[r²SCAN] SiTe2 [Ibam]: net magnetization = 0.00 μB per atom
[r²SCAN] ZrNb8 [R-3]: net magnetization = 0.00 μB per atom
[HSE06] IrSiSe [P21/c], carriers: electrons: HSE06 electron effective mass along the lightest direction = 0.43 m_e, largest principal electron effective mass (HSE06) = 0.88 m_e, assured conduction-band density of states effective mass at the HSE06 level = 1.32 m_e, Nv*K* (electrons, HSE06) = 3.9, assured electron complexity factor (HSE06) = 3.9, minimum vertical separation between the two lowest conduction bands near the CBM (HSE06) = 0.17 eV
[r²SCAN] SrGa2As2 [P63/mmc]: atomic volume = 24.4 Å³/atom
[r²SCAN] Ca4TlPb3 [I4/mmm]: ρ_calc = 7.01 g cm⁻³, energy relative to competing phases = 12 meV per atom, cohesive energy (E_coh) = 2.97 eV/atom, DOS at the Fermi level = 0.38 per eV per atom
[r²SCAN] InI3 [P-3]: bulk modulus B = 14 GPa
[r²SCAN] LiLuAl4C4 [P-3m1]: atomic volume = 11.9 Å³/atom
[HSEsol] Rb4LiSn8TeI3Cl16 [P1]: net magnetization = 0.00 μB per atom
[Boltzmann equation in PET-MAD, on a structure that the potential relaxed and DFT didn't, with Cd's mass set to 65] CuCdSi3As5 [P1], temperature: 300, mass of: Cd, mass: 65.0: average κL at room temperature (MLIP, BTE, one element's mass modified) = 10.32 W/(m·K), lattice thermal conductivity along the most conductive direction at room temperature from the Boltzmann transport equation (machine-learned potential, atomic mass of one element changed) = 10.91 W/(m·K), smallest eigenvalue of κ_lat (MLIP, phonon BTE, T = 300 K, one element's mass altered) = 9.72 W/(m·K), MLIP-BTE phonon thermal conductivity anisotropy factor (highest/lowest direction) at room temperature with one element's atomic mass modified = 1.12, isotopically pure κ_lat at room temperature (orientational average, phonon BTE, machine-learned force field, mass substitution on one element) = 10.42 W/(m·K), mean frequency-normalised phonon broadening at room temperature from Boltzmann transport using an ML force field with one element's atomic mass artificially changed = 0.75 %
[r²SCAN] KHo2CuO4 [P-3m1] (remark: 4f moments left out): net magnetization = 0.00 μB per atom
[r2SCAN+rVV10] Bi2Sn2S5 [P-3m1]: atomic volume = 25.3 Å³/atom
[r2SCAN+rVV10] NaGaGeSe4 [I-4]: calculated E_gap = 2.40 eV
[r²SCAN] Ti3V2O6 [C2/m]: formation enthalpy = -2.73 eV/atom
[r²SCAN] BaCdSnP2 [R-3m], (0001) surface: specific surface energy = 0.23 J m-2
[Boltzmann transport at a constant relaxation time (r2SCAN's bands fitted to HSE06's, with spin-orbit coupling)] delafossite AgAlO2 [R-3m], temperature: 600, bands: hse06, doping: 21: thermopower at 600 K for electron doping of 10²¹ cm⁻³ within the constant scattering time approximation = -49 uV/K, electron conductivity effective mass at n = 10²¹ cm⁻³ and 600 K = 0.74 m_e, Nv*K* (n-type, n = 10²¹ cm⁻³, T = 600 K) = 1.2, n-type PF_max (600 K, τ = 10 fs) = 12.0 μW/(cm K²), peak thermoelectric power factor (PF) for electrons along the most favorable axis at 600 K with a constant relaxation time of 10 fs = 26.0 μW/(cm K²), ratio of the maximum n-type power factor along the best axis to the worst-axis power factor at the same carrier concentration and 600 K = 5.3
[r²SCAN] InO [Pbca]: net magnetization = 0.00 μB per atom
[perturbation theory (r2SCAN+U)] LuCuO3 [Pnma]: optical dielectric constant (AMSET input) = 8.7
[r2SCAN+rVV10] Mg3GeSb4(BF4)4F18 [R3]: formation enthalpy = -2.98 eV/atom
[PBEsol, with HSE06's band energies] CuAu2TaTe4 [P-42m], carriers: holes: acoustic-phonon share of the inverse hole mobility 1/μh (nearest 5%) = 15 %, hole density-of-states effective mass (HSE06 bands) = 0.38 m_e
[r2SCAN+rVV10] Cs3SbTe4 [Pnma]: formation enthalpy = -0.87 eV/atom
[r²SCAN] Hf8ReOs7 [Pm-3m]: net magnetization = 0.00 μB per atom
[HSE06] CsPrGaPS2 [Cmcm]: highest Γ-point phonon frequency without LO–TO splitting (HSE06) = 323 1/cm, IR intensity of the strongest mode (HSE06) = 642 km/mol per formula unit, volume-normalized sum of all IR mode intensities calculated with HSE06 = 12.53 km/mol per Å³, HSE06-calculated ratio of the strongest infrared line's strength to the summed strength of all lines = 28 %, position of the strongest IR peak (HSE06) = 193 1/cm
[r²SCAN] BeAlAsTe [P3m1], temperature: 300, grain: 20: lattice contribution to the thermal conductivity at room temperature, maximized over direction (Boltzmann equation, r2SCAN functional) = 55.77 W/(m·K), isotopically pure average lattice thermal conductivity at room temperature (r2SCAN, BTE) = 56.70 W/(m·K), four-phonon scattering fraction for heat-carrying modes at room temperature from the Boltzmann transport equation with r2SCAN = 10.6 %, Λ at κ_cum/κL = 0.5 (r2SCAN phonon BTE, 300 K) = 179.0 nm, lattice thermal conductivity along the a axis at room temperature from the Boltzmann transport equation with r2SCAN = 55.77 W/(m·K), b-axis lattice thermal conductivity at room temperature from the Boltzmann transport equation with r2SCAN = 55.77 W/(m·K)
[r²SCAN] HfZrC [C2/m]: bulk modulus B = 130 GPa